Calculated properties

r2SCAN+rVV10 run on Ba(O2)F3 (space group P-1, no. 2) finished: exfoliation energy = 11.6 meV/Å², exfoliation energy = 25 meV/atom, layer ionisation energy = 7.20 eV, layer electron affinity = 5.81 eV
r2SCAN+rVV10 run on CuHfSnS3 (space group Pmma, no. 51) finished: exfoliation energy = 35.8 meV/Å², exfoliation energy = 102 meV/atom, layer states at Fermi level = 0.22 per eV per atom, layer work function = 3.78 eV, layer thickness between outermost nuclei = 6.99 Å